DFT results

a mean-field microkinetic model on RPBE//rev-vdW-DF2 (worse than guessing on published processes) gives plasma-free ALD of Ru metal on Ru(0001) with [RuCl2(CO)3]2 and N2O (doses: 10 Pa for 2 s then 100 Pa for 10 s, with 5 s purges) (remark: this model missed its lab check; the model has no sink for the precursor's carbon, so any that stays limits growth; no growth of Ru; that may be false, as this functional puts deposition too far uphill) a net Ru gain per ALD cycle at a substrate temperature of 100 °C of 0.00 atoms/nm² and a net Ru gain per ALD cycle at a substrate temperature of 200 °C of 0.00 atoms/nm².